Computed values

W (bcc) sigma-5 (210)[001] symmetric tilt boundary containing Ta, W substitutional site, 2.4 Å off the boundary plane, 1 solute/0.90 nm²; r2SCAN (remark: this method missed its lab check); E_seg relative to a substitutional site in bulk W (negative if bound) 0.10 eV